Q: What does TASK give for O-deficient site (V_O) with 2 H added, close to the a-Al2O3/a-InGaZn4O7 interface (6.4 Å into the a-InGaZn4O7 from interface 1) (remark: one site in one model; a metastable level in HSE06; the glass itself may hold the carrier; the passivant doesn't stay bonded at the defect; a nearby site is lower; a lower state of another sort isn't counted; includes a wider rearrangement of the stack; the same calculation in HSE06 missed its lab check)?
A: The transition level above valence band of amorphous InGaZn4O7 (+3/+2) is 0.48 eV.

Q: What does HISS give for H_i point defect near the interface of a-HfO2 on a-InGaZn4O7 (amorphous InGaZn4O7 layer, 5.8 Å away from interface 1, bonded to 1 oxygen when the charge is +1 and to 1 indium when it is -1) (remark: one site in one model; one charge is only metastable; the glass itself may hold the carrier; the same calculation in HSE06 missed its lab check)?
A: The transition level above valence band of amorphous InGaZn4O7 (+1/-1) is 3.75 eV.